Calculated properties

Within r²SCAN, neutral V_{N} (next to 4 Sc and 2 Y) in YScN2 (space group Pmmn, No. 59) (32-atom cell, from the pure elements) is found to have an E_f of 4.0 eV.
Within PW91, the (11-20) face of ordered FeSe0.5Te0.5 (space group P-6m2, No. 187) (3.9 Å film) (remark: doubtful: it includes the strain energy of another functional's geometry) is found to have a surface energy per unit area of 0.3 J/m^2.
Within rev-vdW-DF2, Sb substituting for Sn in α-SnO (space group P4/nmm) (1 in 16) is found to have a DOS near EF (about ±0.4 eV) of 0.083 states/eV per atom.
Within LAK, Y2Ga2AlN5 (space group Cm, No. 8) (remark: doubtful: it includes the strain energy of another functional's geometry) is found to have a formation energy of -0.9 eV per atom.
B_{C} (next to 5 Al) in Al4Hf2C5 (space group C2/m, No. 12) (1 in 15) was studied in GGA-PBEsol, where its lattice parameter along the a axis equals 5.748 angstrom, its lattice parameter b equals 3.318 angstrom, its c equals 13.81 angstrom, its mean dopant-site bond length (CN = 5) equals 2.075 angstrom and its relative change in mean atomic volume equals 1.348 %.
Within GGA-PBEsol, the (001) face of rock-salt indium(III) nitride (space group Fm-3m, No. 225) (11.6 Å film) (remark: doubtful) is found to have an E_vac − EF of 4.3 eV.
Within GGA-PBE, the (001) surface of FeB (space group Cmcm) (7.4 Å film) is found to have a surface energy per unit area of 3.1 J/m^2.
A (100) slab of lithium iron arsenide (about 8 Å thick) was studied in GGA-PBEsol, where its DOS near EF (about ±0.2 eV) equals 0.689 states/eV per atom, its spin polarisation of the electronic states near the Fermi level equals -30.35 % and its maximum local spin moment equals 2.047 μB.